Computed values

zinc oxide (ZnO), nitrogen in an interstitial position (N_i), charge 0, spin 1/2, about Cs symmetry, nucleus: Zn with 4 O at 1.93 to 1.97 Å, 2.69 Å from the atom with the most spin, mean of 2 alike
functional: r²SCAN on HSE06 geometries
quadrupole coupling eQVzz/h of ⁶⁷Zn: 25.9 MHz
net spin on the atom (in its Voronoi cell): 0.014 electrons